Calculated properties

Crystal	Space group	Case	Method	Remark	Result
Ga6AlN7	Cm	neutral N vacancy (site 1 of 7), 28-atom cell	r²SCAN	-	average outward displacement of the defect's nearest neighbors -0.061 Å; maximum host-atom displacement Δr<sub>max</sub> 0.086 Å
MoWGe2Si2	Amm2	-	r²SCAN+rVV10	-	cell volume per atom 14.1 Å3/atom
InGaAl2P4	I-42m	-	r²SCAN+rVV10	-	cell volume per atom 21.5 Å3/atom
delafossite LaCuO<sub>2</sub>	R-3m, #166	point defect Li<sub>Cu</sub>, substituted fraction x = 1/8	DD-RSH-CAM	doubtful: the k-points may have missed a band edge, or a crossing of bands	computed widest gap in the density of states around E<sub>F</sub> 4.949 eV; computed HOMO-LUMO gap 4.949 eV
SnSi<sub>3</sub>C	R3m, #160	-	HSE	doubtful: it includes the strain energy of another functional's geometry	heat of formation 0.50 eV atom⁻¹
Cu	C2/m	Pd substituting for Cu (site 1 of 2), 1 in 27	MACE-MPA-0 (machine-learned potential)	-	ΔE<sub>sub</sub> -0.35 eV
Li<sub>2</sub>CaAg<sub>2</sub>As<sub>2</sub> (10-11)	R-3m, #166	slab thickness = 3.7 Å	r²SCAN	-	E<sub>vac</sub> − E<sub>F</sub> 3.45 eV
Sc4SnSe3	Cmmm	-	HISS	-	computed band gap 0.00 eV
BaScAgS<sub>2</sub>Se (110)	Cmcm, #63	slab thickness = 3.8 Å	HSE	-	EA 2.93 eV
Fe25Ir2	Immm	close pair	HSE	doubtful: it includes the strain energy of another functional's geometry	E<sub>int</sub> of the pair (< 0 for attraction) 0.215 eV
BaSr4Zn	P4/mmm	(101) surface, 11.6 Å film	HISS	-	density of states within about 0.2 eV of the Fermi energy 1.151 states/eV per atom
Hägg carbide (Fe<sub>5</sub>C<sub>2</sub>)	-	(001)-oriented surface, slab thickness = 9.7 Å	HSE	-	density of states within about 0.2 eV of the Fermi energy 0.251 states/eV per atom; spin polarization around the Fermi energy -35.06 %; highest spin magnetic moment among all atomic sites 3.017 Bohr magnetons
BaZrIr (100)	P4/nmm, #129	slab thickness = 9.3 Å	HSE	-	density of states within about 0.2 eV of the Fermi energy 0.821 states/eV per atom
LaTiGe<sub>3</sub>	P6<sub>3</sub>/mmc, #194	neutral point defect V<sub>Ge</sub>, 30-site supercell, all Δμ = 0 relative to the elemental phases	GGA-PBEsol	-	defect formation energy 2.21 eV
natisite-type Na<sub>2</sub>TiGeO<sub>5</sub>	-	neutral point defect V<sub>Ge</sub>, 36-site supercell, all Δμ = 0 relative to the elemental phases	SevenNet-0 (machine-learned potential)	-	defect formation energy 11.05 eV
CsK<sub>2</sub>Cr<sub>3</sub>Te<sub>6</sub>	C2/m, #12	-	r²SCAN	-	directional harmonic mean hole mass ⟨1/m<sub>h</sub>*⟩⁻¹ 0.402 m₀; G<sub>VRH</sub> 21.39 GPa; VRH Young's modulus 53.28 GPa; highest spin magnetic moment among all atomic sites 3.395 Bohr magnetons; energy relative to the composition-weighted average of CsCrTe<sub>2</sub> and KCrTe<sub>2</sub> in their R-3m forms 11.71 meV per atom; ν (Hill average) 0.246